Computed values

Crystal  Symmetry  System  Method  Result
MnFeGe(010) surface  Pmmn  7.5 Å slab  LDA  magnetic moment 1.73 μB/atom
Mg$_{3}$Sc$_{4}$Se$_{8}$  C2/m  $\mathrm{Co_{Mg}}$ (site 1 of 2), 1 out of 6  PBEsol  lattice constant a 10.83 Å; lattice constant b 10.76 Å; lattice constant c 7.620 Å; mean distance from the doped site to its 6 nearest neighbours 2.449 Å; change in volume per atom 0.946 %
BaMg$_{2}$Zn$_{2}$Ge$_{2}$(11-20) surface  R-3m  6.7 Å slab  r2SCAN  density of states within about 0.2 eV of the Fermi level 0.166 states/eV per atom
Mo$_{2}$CrMn$_{3}$  R-3m  vanadium at the Mo position, 1 out of 8  PBEsol  density of states within about 0.4 eV of the Fermi level 1.358 states/eV per atom; spin polarisation near the Fermi level -0.34 %; net spin moment of the cell 1.03 μB; largest spin moment on one atom 0.079 μB
double perovskite calcium orthotellurate  -  $\mathrm{H_{O}}$ (site 2 of 3), 1 out of 24  DD-r2SCANH  theoretical widest gap near the Fermi level 2.732 eV; theoretical gap between filled and empty levels 2.700 eV; net spin moment of the cell 1 μB; largest spin moment on one atom 0.145 μB
Sr$_{2}$Zn$_{4}$AlSn$_{3}$  P-4m2  -  PBEsol  density of states within about 0.4 eV of the Fermi level 0.240 states/eV per atom
Ga$_{3}$NPSb  C2  $\mathrm{Te_{Sb}}$, 1 out of 5  r2SCAN  density of states within about 0.4 eV of the Fermi level 0.132 states/eV per atom
InAl$_{3}$N$_{2}$As$_{2}$(11-20) surface  P3m1  5.5 Å slab  PBEsol  surface energy 0.67 J/m2